Calculated properties

MACE-MPA-0 (machine-learned potential) run on BaSrCa2P2O [I4mm], +1% uniaxial strain along [001] finished: energy difference ΔE with respect to the unstrained lattice = 0.696 meV/atom, uniaxial stress (tension positive) = 0.874 GPa
HSE06 run on monoclinic Ca2ZnCd3Ga2Al2 [C2, monoclinic], under +2.25% shear between [001] and [010] finished: calculated electronic band gap = 0.0 eV
GGA-PBEsol run on chalcopyrite MgSiP2 [I-42d, tetragonal], +3% uniaxial strain parallel to [100] (remark: without LO-TO splitting) finished: highest Γ-point phonon frequency = 482 cm⁻¹
GFN1-xTB (tight binding) run on monoclinic SnSi5 [P2/m, monoclinic] finished: V/N = 23 Å3/atom
MS0 run on CaAu2GaAl [I-4m2] finished: V/N = 20 Å3/atom
LAK run on Ba2Rh2Si5Ge [Amm2] (remark: doubtful: it includes the strain energy of another functional's geometry) finished: E_f = -0.4 eV/atom
vdW-DF3-opt2 run on trigonal Pb2SnSTe2 [P3m1, trigonal] finished: V/N = 31 Å3/atom
GFN1-xTB (tight binding) run on orthorhombic In4GaP4As [Imm2, orthorhombic], at the lattice parameters of In4GaP4Sb finished: lowest optical phonon frequency at Γ (imaginary shown as negative) = 38.66 cm⁻¹
PET-OMat-S (machine-learned potential) run on Hf2ZrTa3Fe6 [Cmmm] finished: Voigt–Reuss–Hill shear modulus = 65.30 GPa, VRH Young's modulus = 174.1 GPa, polycrystalline Poisson's ratio ν (Hill average) = 0.333, polycrystalline longitudinal sound velocity = 4.621 km/s, vt (polycrystal) = 2.311 km/s, elastic-constant Debye temperature TD = 312.9 K
optB88-vdW run on trigonal SnGeTiO6 [P312, trigonal] finished: calculated electronic band gap = 2.1 eV
GGA-PBEsol run on tetragonal MgInAlTe4 [I-4, tetragonal] finished: calculated electronic band gap = 1.3 eV
HSE12 run on orthorhombic Na4Be4AsP3 [Imm2, orthorhombic] finished: calculated smallest valence-to-conduction band gap at the same k-point = 2.244 eV